* anatase TiO2 [I41/amd], interstitial P: DFT-r2SCAN d_NN(P–O) at q = +5 1.57 Å
* tetragonal ZrO2, P_Zr: DD-RSH-CAM d_NN(P–O) at q = +1 1.55 Å, magnitude of the P displacement from its lattice site for defect charge +1 0.00 Å, d_NN(P–O) at q = -1 1.60 Å, magnitude of the P displacement from its lattice site for defect charge -1 0.74 Å
* Si2ON2 [Cmc21], P on Si's site: DD-RSH-CAM d_NN(P–O) at q = +1 1.54 Å, magnitude of the P displacement from its lattice site for defect charge +1 0.04 Å, d_NN(P–O) at q = -1 1.58 Å, magnitude of the P displacement from its lattice site for defect charge -1 1.18 Å
* α-TeO2 [P41212, #92], P_i: DD-RSH-CAM (remark: this charge state isn't settled) d_NN(P–O) at q = +5 1.51 Å, d_NN(P–O) at q = +3 1.48 Å, d_NN(P–O) at q = +1 1.52 Å, d_NN(P–O) at q = -1 1.53 Å